Co2Mn3O5 (R-3m) (ε_biax = -0.75% in the (11-20) plane) was studied in CHGNet 0.3.0 (machine-learned potential), where its strain energy per atom equals 0.571 meV/atom and its mean in-plane stress σ∥ (positive = tensile) equals -1.064 GPa.
Within PBE+D3(BJ), ordered Sb2Se1.5Te1.5 (P-1) (ε_biax = +1% in the (001) plane) (remark: doubtful: it relaxed to a cell whose proportions differ from the given one's by over 8%) is found to have a strain energy per atom of 1.302 meV/atom and a mean in-plane stress σ∥ (positive = tensile) of 0.734 GPa.
A nanosheet of ordered MoS0.5Se1.5 (uniaxially strained by +1.6% along a shortest lattice vector) was studied in PBEsol, where its strain energy per atom equals 2.573 meV/atom and its uniaxial stress (tension positive) equals 1.766 N/m.
Within PBEsol, cuprite Cu2O (+3% axial strain in the [111] direction) is found to have a strain energy per atom of 0.227 meV/atom and a σ (uniaxial, tension positive) of 0.128 GPa.
Within rigid-ion Morse (force field), ordered Mg0.25Zn0.75O (Pmm2) (-0.8% axial strain in the [100] direction) is found to have a strain energy per atom of 0.231 meV/atom and a σ (uniaxial, tension positive) of -0.796 GPa.
ordered Ga0.5Al0.5As (Cm) (-1.6% axial strain in the [100] direction) was studied in GFN1-xTB (tight binding), where its strain energy per atom equals 1.702 meV/atom and its σ (uniaxial, tension positive) equals -1.496 GPa.
ZrGeSi4N8 (Pm) (under uniaxial strain of +3% in the [001] direction, other dimensions fixed) was studied in GFN1-xTB (tight binding), where its strain energy per atom equals 5.420 meV/atom and its σ (uniaxial, tension positive) equals 4.845 GPa.
Within PET-OMAD-S (machine-learned potential), orthorhombic Ni3Sb (under uniaxial strain of +2% in the [001] direction, other dimensions fixed) is found to have a strain energy per atom of 3.572 meV/atom and a σ (uniaxial, tension positive) of 4.476 GPa.
ordered In0.5Al0.5N (Pmc2_1) (ε_biax = +2.4% in the (001) plane) was studied in r²SCAN, where its strain energy per atom equals 15.11 meV/atom and its mean in-plane stress σ∥ (positive = tensile) equals 7.771 GPa.
Within PBEsol, Pb4SnSe5 (I4/mmm) (+1.5% biaxial strain in the (001) plane) is found to have a strain energy per atom of 5.349 meV/atom and a mean in-plane stress σ∥ (positive = tensile) of 1.993 GPa.
Within GFN1-xTB (tight binding), NiCo2Si6 (I4/mmm) (ε_biax = -1% in the (100) plane) is found to have a strain energy per atom of 1.525 meV/atom and a mean in-plane stress σ∥ (positive = tensile) of -1.943 GPa.
Within PET-MAD-S 1.6 (machine-learned potential), TiPtSi2 (Pmn21) (+3% biaxial strain in the (001) plane, other dimensions held) is found to have a strain energy per atom of 26.26 meV/atom and a mean in-plane stress σ∥ (positive = tensile) of 8.389 GPa.
Cu5Ni3 (P2/m) (+1.5% biaxial strain parallel to (010), zero out-of-plane strain) was studied in revPBE, where its strain energy per atom equals 5.688 meV/atom and its mean in-plane stress σ∥ (positive = tensile) equals 4.754 GPa.
Ti2CN (R-3m) (ε_biax = -3% in the (0001) plane) was studied in CHGNet 0.3.0 (machine-learned potential), where its strain energy per atom equals 20.84 meV/atom and its mean in-plane stress σ∥ (positive = tensile) equals -11.88 GPa.
ordered HgS0.25Se0.75 (P3m1) (ε_biax = +1.2% in the (0001) plane) was studied in PBEsol, where its strain energy per atom equals 2.102 meV/atom and its mean in-plane stress σ∥ (positive = tensile) equals 1.012 GPa.
Within MACE-MPA-0 (machine-learned potential), hexagonal VBaSe3 (P6_3/mmc) (ε_biax = +3% in the (0001) plane) is found to have a strain energy per atom of 10.11 meV/atom and a mean in-plane stress σ∥ (positive = tensile) of 2.067 GPa.
Within PBE, phase III KNO3 (+3% axial strain in the [1-100] direction) is found to have a strain energy per atom of 0.918 meV/atom and a σ (uniaxial, tension positive) of 0.743 GPa.
AlGa2InSb4 (Pmm2) (ε_biax = -0.8% in the (001) plane) was studied in PBEsol, where its strain energy per atom equals 0.975 meV/atom and its mean in-plane stress σ∥ (positive = tensile) equals -0.621 GPa.
A nanosheet of BiSbSe3 (+2% equibiaxial in-plane strain) was studied in PET-OMat-S (machine-learned potential), where its strain energy per atom equals 5.407 meV/atom and its average in-plane stress (tensile positive) equals 1.415 N/m.
ZrSiO4 (P63mc) (+1% biaxial strain in the (0001) plane) was studied in rigid-ion Morse (force field), where its strain energy per atom equals 1.968 meV/atom and its mean in-plane stress σ∥ (positive = tensile) equals 1.306 GPa.
Within PBE, cubic AlN (F-43m) (ε_biax = -1% in the (111) plane) is found to have a strain energy per atom of 3.323 meV/atom and a mean in-plane stress σ∥ (positive = tensile) of -4.988 GPa.
A nanosheet of MoSSe (uniaxial strain of +2% in the sheet plane, transverse to the shortest primitive vector) was studied in PBEsol, where its strain energy per atom equals 4.133 meV/atom and its uniaxial stress (tension positive) equals 2.322 N/m.
Within PBE, Al4B3P7 (Cm) (ε_biax = -0.5% in the (001) plane) is found to have a strain energy per atom of 0.609 meV/atom and a mean in-plane stress σ∥ (positive = tensile) of -1.138 GPa.
ZnCd5S6 (R3) (ε_biax = -1% in the (0001) plane) was studied in MACE-MPA-0 (machine-learned potential), where its strain energy per atom equals 1.496 meV/atom and its mean in-plane stress σ∥ (positive = tensile) equals -0.963 GPa.